When a single gas-phase pair of neutral Ne and Cd atoms (lowest-energy electronic state found) is calculated with scalar-relativistic r2SCAN, the E(HOMO) at a distance of 0.2 Å is -5.65 eV, the E(HOMO) at a distance of 0.25 Å is -5.47 eV, the E(HOMO) at a distance of 0.3 Å is -5.38 eV, the E(HOMO) at a distance of 0.35 Å is -5.29 eV, the E(HOMO) at a distance of 0.4 Å is -4.76 eV and the E(HOMO) at a distance of 0.45 Å is -4.79 eV.
We ran scalar-relativistic r2SCAN on a single gas-phase pair of neutral Se and Nb atoms (lowest-energy electronic state found) and found that its E(HOMO) at a distance of 0.3 Å is -3.82 eV, its E(HOMO) at a distance of 0.35 Å is -4.41 eV, its E(HOMO) at a distance of 0.4 Å is -4.49 eV, its E(HOMO) at a distance of 0.45 Å is -4.83 eV, its E(HOMO) at a distance of 0.5 Å is -3.31 eV and its E(HOMO) at a distance of 0.6 Å is -3.33 eV.
We ran scalar-relativistic r2SCAN on an isolated pair of neutral Pd and In atoms (lowest electronic state found) and found that its E(HOMO) at a distance of 0.8 Å is -4.25 eV, its E(HOMO) at a distance of 0.9 Å is -6.18 eV, its E(HOMO) at a distance of 1 Å is -6.13 eV, its E(HOMO) at a distance of 1.1 Å is -5.79 eV, its E(HOMO) at a distance of 1.2 Å is -5.08 eV and its E(HOMO) at a distance of 1.3 Å is -3.77 eV.
We ran scalar-relativistic r2SCAN on an isolated pair of neutral Li and Ar atoms (lowest electronic state found) and found that its E(HOMO) at a distance of 1.2 Å is -2.89 eV, its E(HOMO) at a distance of 1.3 Å is -2.81 eV, its E(HOMO) at a distance of 1.4 Å is -2.76 eV, its E(HOMO) at a distance of 1.5 Å is -2.72 eV, its E(HOMO) at a distance of 1.6 Å is -2.70 eV and its E(HOMO) at a distance of 1.8 Å is -2.69 eV.
We ran scalar-relativistic r2SCAN on an isolated pair of neutral He and Te atoms (lowest electronic state found) and found that its E(HOMO) at a distance of 1.4 Å is -5.97 eV, its E(HOMO) at a distance of 1.5 Å is -5.91 eV, its E(HOMO) at a distance of 1.6 Å is -5.87 eV, its E(HOMO) at a distance of 1.8 Å is -5.83 eV, its E(HOMO) at a distance of 2 Å is -5.39 eV and its E(HOMO) at a distance of 2.2 Å is -5.39 eV.
When a single gas-phase pair of neutral Cl and Ni atoms (lowest-energy electronic state found) is calculated with scalar-relativistic r2SCAN, the E(HOMO) at a distance of 1.1 Å is -5.89 eV, the E(HOMO) at a distance of 1.2 Å is -5.56 eV, the E(HOMO) at a distance of 1.3 Å is -5.35 eV, the E(HOMO) at a distance of 1.4 Å is -5.21 eV, the E(HOMO) at a distance of 1.5 Å is -5.14 eV and the E(HOMO) at a distance of 1.6 Å is -5.12 eV.
We ran scalar-relativistic r2SCAN on a single gas-phase pair of neutral Ti and Rb atoms (lowest-energy electronic state found) and found that its E(HOMO) at a distance of 1.2 Å is -3.54 eV, its E(HOMO) at a distance of 1.3 Å is -3.51 eV, its E(HOMO) at a distance of 1.4 Å is -3.31 eV, its E(HOMO) at a distance of 1.5 Å is -3.19 eV, its E(HOMO) at a distance of 1.6 Å is -3.07 eV and its E(HOMO) at a distance of 1.8 Å is -2.94 eV.
When an isolated pair of neutral Ti and Cs atoms (lowest electronic state found) is calculated with scalar-relativistic r2SCAN, the E(HOMO) at a distance of 0.3 Å is -5.65 eV, the E(HOMO) at a distance of 0.35 Å is -3.82 eV, the E(HOMO) at a distance of 0.4 Å is -5.67 eV, the E(HOMO) at a distance of 0.45 Å is -4.43 eV, the E(HOMO) at a distance of 0.5 Å is -4.47 eV and the E(HOMO) at a distance of 0.6 Å is -3.80 eV.